DFT results

crystal	symmetry	case	functional	theoretical band gap [eV]
Zr₂C (zirconium carbide)	P3̄m1	same cell size and shape as Ta₂C	HSE06	0.00